formula	space group	case	method	remark	result
initially bare MgO(100), after adsorbing 0.7 HBr per nm²	-	1.41 nm² cell	r2SCAN+rVV10	from a provisional projection	mean H-O ICOHP (added H bonded to 1 O) -8.67 eV; mean H-O bond order ICOBI (added H bonded to 1 O) 0.67
wurtzite ZnO	P63mc	N on O's site next to interstitial Zn, charge +2, spin 1/2, about C1 symmetry, nucleus: O with 4 Zn at 1.94 to 1.99 Å, 3.18 Å from the atom with the most spin	r2SCAN on HSE06 geometries	in a test radical the isotropic part was over 25% off the all-electron value	isotropic ¹⁷O hyperfine coupling a -10.9 MHz; axial ¹⁷O hyperfine coupling b (A∥ = a + 2b) -9.43 MHz
bulk NiF2	P42/mnm	etch reaction NiF2(s) + 2 Hacac(g) → Ni(acac)2(g) + 2 HF(g)	r2SCAN+rVV10	another spin state is close in energy	overall reaction energy per atom removed 1.68 eV
amorphous InGaZnO_x (In/Ga/Zn molar ratio 10/1/1)	-	In atom (bonded to 6 O at 2.07 to 2.33 Å), defect-free quenched configuration #1	HSE06 on r2SCAN geometries	such values missed their lab check, which had only other elements; a learned potential made the glass	quadrupole coupling C_Q of ¹¹⁵In 160 MHz
decomposition of surface-bound MoOF2 to surface-bound MoF2 and oxygen adatom on Mo(321)	-	-	rev-vdW-DF2	this method puts whole depositions too far uphill	reaction energy (each species adsorbed separately) -0.18 eV
amorphous InGaZnO_x (In/Ga/Zn molar ratio 3/1/2)	-	In atom (bonded to 5 O; 2.65 Å from the defect) at interstitial H (charge +1; as a hydroxyl; nearest metals In at 2.6 Å, In at 2.7 Å, Ga at 2.9 Å, In at 3.0 Å and Ga at 3.1 Å)	HSE06 on r2SCAN geometries	such values missed their lab check, which had only other elements; a learned potential made the glass	quadrupole coupling C_Q of ¹¹⁵In -341 MHz
atomic O adsorbed on Al-terminated RuAl(100) precovered with 16.7 O per nm²	-	1.07 nm² cell	rev-vdW-DF2	the surface itself rearranges; the layer rearranges into a lower form than its reference; the layer has a lower arrangement that the search missed	shortest bond from adsorbate O to surface Al 1.72 Å
gas-phase dissociative electron attachment e⁻ + ZrCl3(NMe2) → ZrCl2(NMe2) + Cl⁻	-	-	PBE0-D3(BJ)//ωB97X-D3(BJ)	not checked against measurements	thermochemical threshold energy at 0 K 1.44 eV
clean Ir(111)	-	O atom (bonded to H and C, and to Ir of the surface) of intact adsorbed MeOH, coverage = 0.98/nm2	r2SCAN ΔSCF on r2SCAN+rVV10 geometries	-	core-level O 1s binding energy (from the Fermi level, calibrated to one measured line) 532.93 eV
pair of bare W(110) and, as its reference, amorphous SiO2 with 4.1 OH/nm²	-	initial uptake of tetraisopropoxohafnium after the inhibitor aniline (100 Pa; a layer with a one-molecule gap in each cell wherever it stays), under 10 Pa of precursor	transition-state theory on r2SCAN+rVV10 (no better than guessing on published processes)	this method missed its lab check on sticking probabilities; first steps on ideal surfaces, not a film's selectivity; one patch of a glass that a learned potential made; the slab has a lower form; this approach missed its lab check on selectivity; uptake on W(110) may be too high	log10 of the uptake rate on W(110) over that on SiO2 (150 °C) 0.0; log10 of the uptake rate on W(110) over that on SiO2 (250 °C) 0.0; log10 of the uptake rate on W(110) over that on SiO2 (350 °C) 0.0
amorphous Si3N4 with 4.3 NH2 and 4.3 NH per nm²	-	reaction [C4H7O2]* + HfCl4 → Cl* + [C4H7O2]HfCl3 at a full inhibitor layer of butanoic acid (bound by nPrCOOH + NH2* → C4H7O2* + NH3; 4.3 per nm²), 1.16 nm² cell, gas at 10 Pa	transition-state theory on optB88-vdW//r2SCAN+rVV10	not checked against measurements; a higher saddle may lie on the way; an unconfirmed saddle; its edge-sharing tetrahedra may be unusually reactive; one patch of a glass that a learned potential made; the slab has a lower form; with estimated vibrations	log10 of the rate constant of the reaction from the adsorbed state in s⁻¹ (250 °C) -15.0
gas-phase dissociative ionization e⁻ + HNEt2 → NEt2 + H⁺ + 2 e⁻	-	parent molecule: diethylamine	B2GP-PLYP-D3(BJ)//ωB97X-D3(BJ)	this method's mean absolute error is over its lab check's limit	thermochemical threshold energy at 0 K 17.45 eV
a-Ga-Zn-O (cation ratio Ga:Zn = 2:1)	-	Ga atom (with a share of the trapped electrons; neighbours O at 1.88, 1.92 and 1.93 Å; nearest metal Zn at 2.35 Å; 3.33 Å from the defect) at interstitial H (charge -1; as a hydroxyl; nearest metals Ga at 2.4 Å, Zn at 2.4 Å, Ga at 2.7 Å, Ga at 2.9 Å and Ga at 2.9 Å)	LAK ΔSCF on r2SCAN geometries	not checked against measurements; a learned potential made the glass; metals trap two of the electrons, and in HSE06 such forms are almost never as stable as charge +1; includes a lasting rearrangement of the glass; without the cell's charged background, about 0.2 eV higher per unit of positive charge	core-level Ga 2p binding-energy shift (relative to its element's mean in the defect-free film) -0.80 eV
oxidative addition reaction Pt(CH3)2 + SiH2Cl2 → PtH(SiHCl2)(CH3)2 in the gas phase	-	-	ωB97X-D3(BJ)	a species has a lower, rearranged form; the bond is only partly broken in the product	reaction entropy at 298 K and 1 bar -165.9 J/(mol K); zero-point contribution to the reaction enthalpy 6.2 kJ/mol
free-standing α-Al2O3(11-20) thin film (corundum, R-3c, 6 cation layers)	-	indices for (a, b, c) = (4.8, 4.8, 13.0) Å, 2 HCl(ads) per 36 Å² on each side	r2SCAN+rVV10	not checked against measurements	surface stress along the cell's 5.12 Å edge (positive if tensile) -3.91 N/m; surface stress perpendicular to the cell's 5.12 Å edge (positive if tensile) -0.30 N/m; magnitude of the shear surface stress along the cell's 5.12 Å edge 1.42 N/m
monoclinic HfO2	-	copper interstitial (Cu_i), charge +2, spin 1/2, about Ci symmetry, nucleus: Cu with 4 O at 1.90 to 1.91 Å and 2 Hf at 2.55 Å, part of the defect and with the most spin	HSE06	transition-metal guests' couplings missed their lab check; much of the isotropic part may be the PAW potential's error; the orbital term is left out, and may be large	principal ⁶³Cu hyperfine value (smallest in size) -117 MHz; principal ⁶³Cu hyperfine value (middle in size) -118 MHz; principal ⁶³Cu hyperfine value (largest in size) -891 MHz; core-polarization part of the isotropic ⁶³Cu hyperfine coupling -192 MHz